Relaxed structures from a DFT study of interstitial H in amorphous In-Ga-Zn oxide (In:Ga:Zn = 4:1:1)

They can include metastable forms and reference structures, such as a clean host or a free molecule. Learned potentials proposed many of the starting structures, and made any amorphous part.

A periodic cell (Ga12HIn48O102Zn12, charge +1), relaxed in r2SCAN:
175
Lattice="13.1748 0 0 0 13.1748 0 0 0 13.1748" pbc="T T T"
In 1.165 4.093 0.035
O 1.93 10.654 0.126
In 8.894 4.798 0.21
O 10.217 3.093 0.445
Ga 1.344 6.916 0.543
Ga 11.361 10.075 0.495
In 4.585 4.717 0.623
O 12.669 8.701 0.593
O 1.926 2.157 0.712
O 9.602 9.869 0.717
In 5.583 12.453 0.667
Zn 9.68 1.188 0.928
O 2.513 5.417 0.982
O 9.93 6.662 1.036
Zn 0.698 11.95 1.094
Ga 6.709 2.275 1.219
O 3.921 8.515 1.272
O 7.47 8.223 1.614
Ga 3.045 10.11 1.565
O 7.429 11.929 1.768
O 12.262 10.921 1.875
In 11.521 2.883 2.04
O 5.488 3.434 2.024
O 4.423 11.229 2.042
O 11.168 0.88 2.233
O 8.328 1.98 2.24
O 8.15 4.936 2.238
O 1.369 7.644 2.186
O 5.747 0.806 2.342
O 4.845 6.105 2.288
Ga 0.205 9.144 2.379
O 0.104 3.761 2.527
In 8.444 10.253 2.451
In 5.572 8.148 2.564
In 1.352 1.983 2.74
O 1.613 10.379 2.736
O 0.753 13.146 2.718
In 8.802 6.882 2.801
In 2.904 6.594 3.112
In 7.917 0.194 3.225
In 6.271 4.865 3.325
In 11.627 12.36 3.294
O 3.205 2.521 3.449
Zn 8.954 3.583 3.473
O 6.489 9.78 3.608
O 9.565 11.926 3.638
Ga 4.608 1.357 3.666
O 9.323 8.747 3.744
O 12.598 8.59 3.936
In 5.287 11.45 3.968
O 10.784 3.246 4.071
O 6.808 6.918 4.123
O 4.07 7.945 4.344
In 1.649 12.009 4.253
O 3.729 12.904 4.325
O 9.861 6.008 4.4
O 1.858 5.503 4.535
In 12.672 4.203 4.711
O 0.829 2.528 4.826
O 7.627 4.069 4.804
O 6.757 12.666 4.787
O 4.763 4.77 4.981
In 11.084 7.523 4.957
O 12.707 11.542 4.958
In 2.891 3.724 5.098
In 7.619 8.721 5.077
O 5.319 2.02 5.219
O 8.792 1.04 5.423
O 2.163 10.369 5.482
In 0.254 9.526 5.641
Zn 9.114 12.161 5.56
In 5.259 6.647 5.741
Zn 8.625 5.556 5.888
O 12.402 5.905 5.898
Zn 6.103 3.709 5.989
O 8.132 10.516 6.032
O 1.619 0.064 6.063
O 4.802 11.024 6.124
In 10.157 2.41 6.194
In 3.668 9.156 6.185
In 6.797 0.961 6.342
Ga 0.557 1.573 6.386
O 11.452 8.926 6.428
O 12.041 0.777 6.638
O 8.815 7.703 6.558
O 5.934 8.566 6.568
In 3.578 12.746 6.552
O 12.06 3.255 6.677
In 1.488 6.122 6.661
O 1.922 4.07 6.868
O 6.783 5.715 7.005
O 3.613 7.038 7.032
O 0.881 8.038 6.991
O 10.249 11.693 7.139
In 12.298 11.983 7.121
O 9.486 4.273 7.234
In 9.615 9.619 7.333
In 6.496 10.798 7.407
O 5.017 0.585 7.649
O 6.591 2.774 7.637
In 11.65 4.94 7.843
O 0.3 10.462 7.803
O 7.432 12.736 7.867
In 7.271 7.645 8.061
O 9.836 1.354 8.215
O 0.912 1.665 8.274
In 12.371 8.262 8.327
O 3.282 9.331 8.366
Zn 4.784 2.375 8.496
In 7.668 4.353 8.546
O 2.824 12.073 8.465
O 0.584 5.647 8.647
O 7.789 9.643 8.64
Zn 9.249 12.516 8.593
In 11.915 1.599 8.734
Ga 3.97 7.668 8.803
O 11.136 6.618 8.879
H 3.647 11.807 8.939
In 1.354 3.648 8.98
O 10.798 9.428 9.017
Ga 1.688 10.013 8.955
O 3.381 3.381 9.139
Ga 6.12 0.018 9.28
O 5.526 11.425 9.292
O 8.095 6.27 9.415
O 12.21 3.519 9.536
O 5.69 7.815 9.546
O 12.478 12.849 9.484
In 1.387 13.068 9.671
Ga 9.116 1.768 9.858
O 3.196 6.491 9.897
O 0.617 8.569 9.934
O 5.963 4.457 10.098
O 5.21 1.376 10.236
O 7.698 0.689 10.328
O 8.46 3.384 10.284
O 9.601 11.879 10.425
In 1.217 6.548 10.511
In 9.826 6.503 10.491
O 1.67 11.027 10.552
In 3.866 4.625 10.7
In 6.198 9.961 10.691
O 10.719 1.491 10.79
In 9.906 9.828 10.768
In 6.452 6.331 10.93
O 1.918 1.299 11.06
O 1.702 4.549 11.149
In 6.541 2.665 11.348
O 7.995 9.077 11.316
In 11.321 3.351 11.537
O 4.324 9.568 11.514
In 11.418 12.683 11.46
Zn 3.813 1.364 11.746
O 10.514 8.013 11.764
O 10.553 5.177 11.884
In 0.632 9.629 11.889
O 11.795 10.571 11.913
Zn 3.334 11.19 11.859
In 8.126 12.626 12.035
O 4.392 3.23 12.247
O 4.777 6.19 12.245
O 8.059 6.327 12.164
O 1.886 7.827 12.216
O 6.527 11.428 12.184
Zn 3.927 7.977 12.485
Ga 0.903 1.296 12.601
O 3.9 12.836 12.62
O 12.841 2.711 12.734
O 13.156 12.926 12.706
O 6.774 1.016 12.985
O 13.173 5.908 12.975
O 9.909 12.907 12.968
O 7.162 3.645 13.076
Zn 11.497 6.81 13.105
In 8.652 8.132 13.07

A periodic cell (Ga12HIn48O102Zn12, charge +1), relaxed in HSE06:
175
Lattice="13.1748 0 0 0 13.1748 0 0 0 13.1748" pbc="T T T"
O 1.928 10.651 0.12
In 8.902 4.811 0.212
O 10.258 3.123 0.495
Ga 1.326 6.889 0.542
Ga 11.364 10.074 0.5
In 4.552 4.737 0.62
O 12.669 8.704 0.604
O 1.873 2.179 0.741
O 9.609 9.856 0.725
In 5.599 12.459 0.669
Zn 9.719 1.208 0.921
O 2.501 5.396 0.945
O 9.911 6.667 1.023
Zn 0.688 11.95 1.113
Ga 6.71 2.276 1.206
O 3.937 8.537 1.276
O 7.466 8.226 1.599
Ga 3.055 10.126 1.557
O 7.407 11.916 1.807
O 12.253 10.919 1.886
O 5.507 3.477 1.982
O 4.426 11.245 2.038
In 11.474 2.891 2.128
O 8.324 1.964 2.236
O 8.144 4.961 2.233
O 1.395 7.654 2.166
O 5.737 0.832 2.329
O 11.186 0.88 2.257
O 4.823 6.125 2.282
Ga 0.216 9.136 2.376
In 8.436 10.246 2.442
In 5.583 8.153 2.555
O 0.051 3.709 2.666
O 1.612 10.385 2.716
O 0.778 13.146 2.749
In 1.337 1.984 2.769
In 8.806 6.898 2.793
In 2.921 6.652 3.125
In 7.916 0.191 3.219
In 6.261 4.894 3.305
In 11.618 12.348 3.3
O 3.191 2.503 3.473
Zn 8.895 3.57 3.458
O 6.48 9.773 3.605
O 9.564 11.951 3.647
Ga 4.598 1.337 3.672
O 9.293 8.762 3.723
O 12.626 8.571 3.939
In 5.309 11.446 3.953
O 10.708 3.239 4.12
O 6.804 6.925 4.114
O 4.097 7.968 4.342
In 1.668 11.98 4.251
O 3.751 12.877 4.328
O 9.864 6.044 4.392
O 1.921 5.561 4.544
O 7.608 4.106 4.793
In 12.606 4.104 4.788
O 6.756 12.673 4.771
O 0.852 2.514 4.905
O 4.77 4.781 4.964
In 11.142 7.482 4.953
O 12.709 11.527 4.953
In 2.887 3.762 5.072
In 7.614 8.722 5.068
O 5.32 2.004 5.212
O 8.757 1.062 5.451
O 2.162 10.318 5.45
In 0.254 9.514 5.646
Zn 9.086 12.168 5.567
In 5.258 6.652 5.735
Zn 8.605 5.596 5.881
O 12.411 5.849 5.899
Zn 6.094 3.701 5.958
O 8.127 10.506 6.024
O 1.679 0.002 6.055
O 4.82 11.018 6.13
In 10.033 2.474 6.24
In 3.69 9.163 6.174
In 6.776 0.954 6.338
Ga 0.632 1.478 6.404
O 11.441 8.901 6.413
In 1.49 6.133 6.638
O 8.789 7.702 6.551
O 5.934 8.568 6.565
In 3.618 12.722 6.559
O 12.118 0.737 6.68
O 11.948 3.231 6.719
O 1.983 4.115 6.866
O 6.753 5.741 7.016
O 3.616 7.07 7.014
O 0.834 8.017 6.992
O 10.237 11.679 7.141
In 12.271 11.946 7.097
O 9.425 4.307 7.248
In 9.608 9.603 7.312
In 6.512 10.782 7.413
O 6.571 2.79 7.616
O 5.023 0.579 7.659
O 0.291 10.464 7.794
O 7.431 12.723 7.833
In 11.655 4.932 7.868
In 7.266 7.65 8.059
O 9.85 1.357 8.216
O 0.95 1.674 8.275
In 12.35 8.249 8.323
O 3.259 9.334 8.354
Zn 4.794 2.375 8.507
In 7.62 4.374 8.537
O 2.826 12.098 8.477
O 0.591 5.641 8.632
O 7.811 9.631 8.614
Zn 9.24 12.51 8.606
In 11.929 1.606 8.7
Ga 3.991 7.688 8.781
In 1.379 3.664 8.935
O 11.142 6.6 8.893
O 10.78 9.401 8.999
Ga 1.668 10.003 8.953
H 3.629 11.814 8.957
O 3.38 3.36 9.172
Ga 6.148 0.012 9.27
O 5.57 11.417 9.305
O 8.086 6.278 9.418
O 12.218 3.509 9.521
O 5.697 7.829 9.544
O 12.493 12.899 9.537
In 1.387 13.072 9.68
Ga 9.113 1.767 9.849
O 3.225 6.499 9.866
O 0.604 8.569 9.924
O 5.948 4.492 10.102
O 5.268 1.387 10.237
O 8.383 3.351 10.241
O 7.744 0.615 10.28
O 9.64 11.86 10.433
In 9.811 6.502 10.485
In 1.258 6.575 10.451
O 1.663 11.015 10.545
In 3.868 4.638 10.694
In 6.207 9.982 10.732
O 10.692 1.513 10.803
In 9.924 9.821 10.758
In 6.445 6.353 10.929
O 1.952 1.244 11.095
O 1.711 4.6 11.122
In 6.536 2.706 11.347
O 8.008 9.098 11.312
In 11.334 3.354 11.517
O 4.342 9.572 11.533
In 11.42 12.695 11.467
Zn 3.85 1.354 11.734
O 10.506 8.002 11.75
O 10.511 5.147 11.852
In 0.633 9.627 11.892
O 11.809 10.566 11.923
Zn 3.325 11.19 11.86
In 8.137 12.64 12.022
O 4.401 3.249 12.24
O 4.774 6.197 12.242
O 8.041 6.339 12.166
O 1.852 7.806 12.207
O 6.571 11.422 12.221
Zn 3.913 7.983 12.496
Ga 0.905 1.289 12.608
O 12.883 2.724 12.636
O 3.942 12.825 12.61
O 13.137 12.939 12.738
O 6.776 1.013 12.973
O 9.906 12.923 12.957
O 7.227 3.612 13.064
In 1.18 4.091 13.139
O 13.136 5.864 13.066
Zn 11.487 6.81 13.106
In 8.646 8.138 13.06

A periodic cell (Ga12HIn48O102Zn12, charge +1), relaxed in r2SCAN:
175
Lattice="13.1748 0 0 0 13.1748 0 0 0 13.1748" pbc="T T T"
In 1.162 4.109 0.11
O 1.915 10.63 0.125
In 8.946 4.844 0.193
O 10.242 3.126 0.457
Ga 1.385 6.943 0.521
Ga 11.379 10.075 0.488
In 4.582 4.708 0.613
O 12.646 8.673 0.608
O 1.985 2.167 0.7
O 9.615 9.888 0.709
In 5.435 12.568 0.716
Zn 9.748 1.236 0.976
O 2.541 5.43 0.995
O 9.953 6.682 1.038
Zn 0.691 11.953 1.013
Ga 6.782 2.352 1.193
O 3.912 8.489 1.307
O 7.463 11.939 1.435
O 7.47 8.242 1.603
Ga 3.03 10.09 1.554
O 12.283 10.924 1.864
In 11.607 2.91 1.996
O 5.519 3.417 1.996
O 4.404 11.223 2.042
O 8.331 1.953 2.248
O 8.167 4.944 2.222
O 1.332 7.596 2.194
O 11.204 0.919 2.289
O 4.862 6.086 2.282
O 0.201 3.797 2.429
Ga 0.191 9.105 2.386
In 8.402 10.245 2.396
O 5.727 0.687 2.479
In 5.579 8.141 2.568
O 0.784 13.152 2.611
In 1.406 1.974 2.727
In 8.811 6.901 2.8
O 1.628 10.297 2.782
In 2.906 6.582 3.089
In 7.804 0.155 3.163
In 11.546 12.331 3.248
In 6.292 4.858 3.312
O 3.255 2.497 3.473
Zn 9.006 3.612 3.464
O 6.502 9.837 3.564
O 9.455 11.923 3.564
O 9.297 8.777 3.741
Ga 4.596 1.293 3.785
O 10.845 3.296 4
O 12.587 8.585 3.955
In 5.228 11.442 4.012
O 6.806 6.937 4.102
In 1.529 11.983 4.164
O 4.061 7.936 4.334
O 3.641 12.861 4.336
O 9.852 6.025 4.404
O 1.854 5.495 4.521
In 12.705 4.267 4.646
O 0.834 2.582 4.769
O 7.644 4.055 4.777
O 6.772 12.613 4.821
O 12.621 11.506 4.904
O 4.796 4.734 4.965
In 11.073 7.526 5.004
In 2.901 3.728 5.089
In 7.603 8.755 5.075
O 5.386 1.952 5.283
O 8.795 1.008 5.486
Zn 9.1 12.154 5.538
O 2.148 10.472 5.586
In 5.269 6.611 5.73
In 0.235 9.517 5.664
O 1.388 0.08 5.929
Zn 8.636 5.529 5.879
O 12.412 5.92 5.874
Zn 6.139 3.657 5.979
O 8.1 10.538 6.089
O 4.775 10.976 6.106
In 10.197 2.362 6.21
In 3.655 9.108 6.16
Ga 0.434 1.653 6.334
In 6.823 0.888 6.45
O 5.928 8.519 6.525
O 11.442 8.939 6.456
In 3.269 12.517 6.48
O 11.935 0.803 6.626
O 12.119 3.263 6.612
O 8.798 7.732 6.554
In 1.491 6.113 6.672
O 2.014 4.079 6.879
O 6.811 5.668 6.988
O 3.612 6.999 7.015
O 0.888 8.03 6.981
O 10.248 11.692 7.132
In 12.316 12.009 7.087
O 9.51 4.232 7.197
In 9.593 9.622 7.355
In 6.461 10.865 7.433
O 4.738 0.497 7.514
O 6.577 2.716 7.655
In 11.697 4.931 7.823
O 0.24 10.42 7.84
In 7.239 7.62 8.036
O 7.386 12.792 8.106
O 0.859 1.702 8.222
H 4.756 13.023 8.249
O 9.829 1.358 8.29
O 3.277 9.298 8.318
In 12.396 8.323 8.382
O 2.544 12.115 8.365
In 7.708 4.321 8.527
Zn 4.855 2.273 8.563
O 0.587 5.577 8.624
Zn 9.29 12.543 8.606
O 7.677 9.618 8.683
In 11.908 1.603 8.77
O 11.114 6.623 8.783
Ga 3.901 7.623 8.799
Ga 1.899 10.413 8.754
In 1.407 3.627 8.95
O 10.705 9.373 9.046
O 3.409 3.243 9.209
O 5.431 11.419 9.202
O 8.094 6.277 9.406
O 12.187 3.535 9.531
O 5.641 7.757 9.534
O 12.476 12.851 9.466
In 1.374 13.152 9.663
O 3.122 6.428 9.87
Ga 9.187 1.799 9.96
Ga 6.364 12.898 9.962
O 5.978 4.403 10.074
O 5.277 1.246 10.244
O 0.285 8.293 10.182
O 8.55 3.455 10.262
In 9.872 6.53 10.428
In 6.203 9.893 10.534
O 1.684 10.961 10.543
O 9.631 11.933 10.457
In 1.138 6.452 10.583
O 7.83 0.83 10.676
In 3.862 4.6 10.693
In 9.902 9.885 10.808
O 10.807 1.519 10.85
In 6.46 6.276 10.907
O 1.92 1.356 11.055
O 1.711 4.484 11.183
In 6.584 2.651 11.332
In 11.373 3.406 11.542
O 7.974 9.27 11.451
In 11.435 12.688 11.452
O 4.461 9.601 11.628
O 6.501 11.812 11.562
Zn 3.822 1.376 11.707
O 10.467 8.032 11.758
In 0.638 9.571 11.823
Zn 3.312 11.153 11.8
O 10.589 5.232 11.873
O 11.811 10.582 11.921
O 4.459 3.212 12.231
O 4.784 6.162 12.223
O 8.048 6.348 12.157
O 1.986 7.843 12.233
In 8.17 12.578 12.39
Zn 3.978 7.975 12.494
Ga 0.924 1.332 12.604
O 3.849 12.825 12.587
O 0.011 12.957 12.653
O 12.838 2.726 12.804
O 0.042 5.947 12.902
O 7.271 3.623 13.033
O 6.647 1.017 13.089
Zn 11.525 6.87 13.08
In 8.659 8.133 13.058
O 10.025 12.901 13.08

A periodic cell (Ga12HIn48O102Zn12, charge +1), relaxed in HSE06:
175
Lattice="13.1748 0 0 0 13.1748 0 0 0 13.1748" pbc="T T T"
In 1.188 4.112 0.037
O 1.914 10.625 0.124
In 8.954 4.852 0.193
O 10.28 3.154 0.509
Ga 1.37 6.926 0.516
Ga 11.375 10.068 0.492
In 4.555 4.731 0.602
O 12.639 8.672 0.626
O 1.95 2.191 0.722
O 9.611 9.877 0.709
In 5.399 12.588 0.779
Zn 9.789 1.253 0.975
O 2.527 5.416 0.973
O 9.938 6.688 1.027
Zn 0.681 11.953 1.03
Ga 6.796 2.361 1.166
O 3.934 8.516 1.301
O 7.431 11.926 1.447
O 7.463 8.247 1.586
Ga 3.025 10.095 1.558
O 5.549 3.461 1.942
O 12.266 10.926 1.87
In 11.579 2.917 2.071
O 4.383 11.232 2.077
O 8.32 1.927 2.243
O 8.167 4.958 2.214
O 1.362 7.613 2.174
O 11.232 0.912 2.303
O 4.843 6.102 2.272
Ga 0.195 9.096 2.388
In 8.385 10.233 2.378
O 5.703 0.698 2.504
O 0.159 3.758 2.552
In 5.587 8.148 2.559
O 0.834 13.158 2.627
In 1.399 1.982 2.749
In 8.816 6.914 2.791
O 1.614 10.303 2.77
In 7.773 0.136 3.133
In 2.92 6.625 3.093
In 11.519 12.312 3.247
In 6.287 4.883 3.287
O 3.244 2.484 3.502
Zn 8.956 3.582 3.452
O 6.494 9.837 3.56
O 9.438 11.938 3.555
O 9.26 8.792 3.717
Ga 4.577 1.272 3.824
O 10.785 3.278 4.044
O 12.612 8.569 3.966
In 5.238 11.434 4.031
O 6.802 6.943 4.084
In 1.535 11.966 4.166
O 4.079 7.958 4.323
O 9.855 6.064 4.4
O 3.654 12.837 4.366
O 1.916 5.548 4.53
In 12.646 4.182 4.704
O 0.848 2.571 4.838
O 7.621 4.082 4.757
O 6.781 12.62 4.815
O 4.806 4.745 4.945
O 12.616 11.502 4.892
In 11.133 7.485 5.011
In 2.902 3.769 5.066
In 7.599 8.755 5.065
O 5.387 1.939 5.299
O 8.784 1.019 5.545
Zn 9.061 12.157 5.529
O 2.146 10.435 5.57
In 5.27 6.614 5.716
In 0.237 9.505 5.674
O 1.418 0.033 5.926
Zn 8.626 5.541 5.864
O 12.427 5.874 5.867
Zn 6.133 3.656 5.956
In 3.676 9.109 6.148
O 8.085 10.531 6.09
O 4.783 10.968 6.113
In 10.144 2.382 6.269
Ga 0.48 1.582 6.354
O 11.433 8.921 6.445
In 6.819 0.894 6.458
O 5.926 8.51 6.509
In 3.284 12.491 6.498
In 1.493 6.125 6.649
O 8.774 7.744 6.553
O 11.981 0.781 6.676
O 12.05 3.248 6.652
O 2.068 4.122 6.869
O 6.796 5.687 6.987
O 3.613 7.021 6.991
O 0.833 8.008 6.992
In 12.292 11.981 7.05
O 10.24 11.673 7.116
O 9.47 4.247 7.198
In 9.584 9.61 7.336
In 6.47 10.87 7.437
O 4.739 0.472 7.526
O 6.561 2.731 7.643
In 11.711 4.921 7.848
O 0.224 10.427 7.831
In 7.231 7.626 8.028
O 7.395 12.8 8.104
O 0.89 1.717 8.225
O 9.86 1.359 8.313
O 3.248 9.291 8.296
H 4.784 12.991 8.251
In 12.371 8.32 8.389
O 2.52 12.114 8.366
In 7.683 4.342 8.509
Zn 4.853 2.256 8.562
O 0.599 5.564 8.61
Zn 9.31 12.547 8.6
O 7.661 9.616 8.67
In 11.933 1.605 8.777
O 11.129 6.602 8.796
Ga 3.915 7.633 8.773
Ga 1.884 10.413 8.751
In 1.445 3.645 8.899
O 10.666 9.334 9.036
O 3.416 3.24 9.221
O 5.441 11.432 9.185
O 8.09 6.292 9.406
O 12.186 3.531 9.529
O 5.643 7.758 9.518
O 12.502 12.896 9.533
In 1.384 13.155 9.676
O 3.143 6.432 9.839
Ga 6.394 12.902 9.948
Ga 9.2 1.807 9.971
O 5.973 4.433 10.074
O 5.311 1.255 10.244
O 8.503 3.444 10.212
O 0.274 8.291 10.18
In 9.865 6.537 10.417
O 9.68 11.927 10.435
In 1.175 6.476 10.534
In 6.221 9.903 10.523
O 1.686 10.942 10.542
O 7.848 0.836 10.688
In 3.875 4.609 10.682
In 9.907 9.89 10.803
O 10.799 1.545 10.88
In 6.46 6.295 10.901
O 1.952 1.306 11.092
O 1.73 4.528 11.159
In 6.6 2.679 11.293
O 7.987 9.251 11.424
In 11.395 3.422 11.535
O 6.558 11.799 11.505
In 11.427 12.699 11.469
O 4.484 9.597 11.609
Zn 3.859 1.365 11.713
O 10.457 8.025 11.746
O 10.551 5.213 11.846
In 0.638 9.571 11.82
Zn 3.324 11.141 11.8
O 11.817 10.578 11.933
O 4.474 3.232 12.224
O 4.785 6.169 12.214
O 8.018 6.346 12.176
O 1.967 7.832 12.228
In 8.13 12.625 12.416
Zn 3.971 7.988 12.492
Ga 0.922 1.329 12.616
O 3.885 12.807 12.591
O 12.873 2.75 12.747
O 13.158 12.976 12.692
O 0.019 5.922 12.948
O 7.365 3.552 12.994
In 8.649 8.133 13.044
O 6.619 0.99 13.112
Zn 11.515 6.871 13.079
O 9.991 12.913 13.07

A periodic cell (Ga12HIn48O102Zn12, charge +1), relaxed in r2SCAN:
175
Lattice="13.1748 0 0 0 13.1748 0 0 0 13.1748" pbc="T T T"
In 1.136 4.084 0.125
O 1.958 10.694 0.096
In 8.891 4.802 0.203
O 10.181 3.076 0.431
Ga 11.382 10.065 0.518
In 4.58 4.71 0.633
Ga 1.379 6.929 0.56
O 12.7 8.699 0.605
O 1.91 2.116 0.735
O 9.632 9.838 0.767
In 5.696 12.434 0.773
Zn 9.65 1.169 0.925
O 2.517 5.4 1.024
O 9.952 6.64 1.042
Zn 0.684 11.919 1.105
Ga 6.707 2.269 1.227
O 3.976 8.555 1.267
Ga 3.07 10.129 1.532
O 7.494 8.215 1.639
O 7.503 11.93 1.817
O 12.278 10.9 1.908
In 11.535 2.848 1.986
O 5.489 3.432 2.023
O 4.418 11.297 2.016
O 11.141 0.856 2.239
O 8.325 1.977 2.246
O 8.153 4.936 2.231
O 1.404 7.64 2.211
O 5.747 0.802 2.345
O 4.849 6.103 2.285
Ga 0.232 9.133 2.398
O 0.114 3.748 2.479
In 8.49 10.239 2.495
In 5.589 8.128 2.573
O 1.649 10.381 2.725
O 0.738 13.131 2.733
In 1.347 1.964 2.776
In 8.83 6.871 2.808
In 2.91 6.552 3.142
In 7.996 0.205 3.279
In 6.285 4.859 3.321
In 11.656 12.355 3.323
O 3.209 2.482 3.459
Zn 8.976 3.593 3.456
O 6.488 9.775 3.611
Ga 4.607 1.315 3.686
O 9.604 11.905 3.682
O 9.339 8.728 3.776
O 10.803 3.231 4.032
O 12.626 8.573 3.952
In 5.3 11.434 4
O 6.815 6.901 4.127
O 4.077 7.923 4.346
In 1.669 11.994 4.263
O 3.759 12.865 4.341
O 9.896 5.987 4.394
O 1.857 5.463 4.556
In 12.648 4.219 4.674
O 0.825 2.584 4.838
O 7.654 4.067 4.8
O 6.78 12.651 4.783
O 4.777 4.757 4.955
In 11.108 7.505 4.984
O 12.736 11.517 4.982
In 2.912 3.69 5.107
In 7.618 8.696 5.084
O 5.343 2.02 5.205
O 8.797 1.031 5.404
O 2.175 10.374 5.54
Zn 9.118 12.13 5.593
In 5.26 6.618 5.749
In 0.269 9.492 5.671
Zn 8.646 5.557 5.889
O 12.418 5.883 5.892
O 1.663 0.156 5.954
Zn 6.127 3.705 5.977
O 8.136 10.48 6.048
O 4.818 11.011 6.146
In 10.142 2.415 6.177
In 3.703 9.129 6.169
In 6.787 0.945 6.332
Ga 0.525 1.564 6.361
O 11.462 8.912 6.447
O 12.035 0.735 6.627
O 8.806 7.655 6.556
O 5.941 8.538 6.556
In 3.545 12.699 6.628
O 12.049 3.23 6.674
In 1.518 6.086 6.695
O 2.129 4.074 6.948
O 6.774 5.681 7.01
O 3.621 7.017 7.04
O 0.885 7.993 7.011
In 12.286 11.941 7.146
O 9.476 4.253 7.226
O 10.243 11.662 7.157
In 9.618 9.568 7.346
In 6.508 10.763 7.428
O 6.576 2.766 7.637
O 5.018 0.578 7.653
In 11.67 4.931 7.843
O 0.287 10.402 7.84
O 7.45 12.728 7.828
In 7.252 7.602 8.062
O 9.814 1.352 8.201
O 0.866 1.693 8.252
O 3.324 9.326 8.326
In 12.42 8.293 8.387
O 2.6 12.143 8.398
Zn 4.798 2.387 8.501
In 7.674 4.338 8.541
O 0.562 5.556 8.634
O 7.794 9.573 8.649
Zn 9.248 12.506 8.595
In 11.882 1.607 8.709
Ga 1.941 10.435 8.725
O 11.091 6.629 8.797
Ga 3.921 7.648 8.824
In 1.373 3.624 8.982
O 10.8 9.444 9.022
Ga 6.124 0.003 9.23
O 5.65 11.397 9.318
O 3.342 3.153 9.368
O 8.097 6.248 9.433
O 5.661 7.754 9.545
O 12.43 12.855 9.482
O 12.163 3.505 9.559
In 1.33 13.132 9.64
Ga 9.108 1.767 9.849
O 3.093 6.448 9.862
O 5.931 4.434 10.078
O 5.235 1.343 10.245
O 0.227 8.254 10.232
O 7.695 0.684 10.304
O 8.445 3.377 10.288
O 9.584 11.869 10.424
In 9.867 6.504 10.457
O 1.622 10.94 10.519
In 1.118 6.446 10.605
In 3.843 4.657 10.716
In 6.236 9.937 10.693
O 10.692 1.475 10.802
In 9.941 9.821 10.787
In 6.456 6.294 10.928
O 1.806 1.281 11.113
O 1.687 4.495 11.212
In 6.537 2.656 11.35
O 8.02 9.149 11.381
Zn 3.681 1.563 11.494
In 11.292 3.335 11.544
O 4.375 9.527 11.501
In 11.396 12.671 11.462
Zn 3.234 11.046 11.729
H 4.888 12.672 11.706
O 10.489 7.996 11.781
In 0.602 9.549 11.845
O 10.556 5.181 11.878
O 11.774 10.571 11.934
In 8.126 12.617 11.991
O 4.398 3.238 12.249
O 4.767 6.163 12.235
O 8.035 6.333 12.187
O 6.464 11.492 12.179
O 4.083 12.792 12.247
O 1.964 7.829 12.262
Zn 3.955 7.962 12.503
Ga 0.816 1.296 12.665
O 12.781 2.722 12.819
O 13.1 12.917 12.752
O 6.763 0.992 13.002
O 0.027 5.925 12.974
O 9.884 12.888 12.968
O 7.165 3.627 13.074
Zn 11.509 6.809 13.092
In 8.667 8.121 13.088
